Calculated properties

Si(111) surface with 2/3 ML of H and 1/3 ML of I
functional: PBEsol
surface grafting energy: -0.268 eV per site